First-principles data

Crystal, Space group, Theory, Electron band mass [m_0]
SrHOBr, No. 186, DFT (r2SCAN), 0.36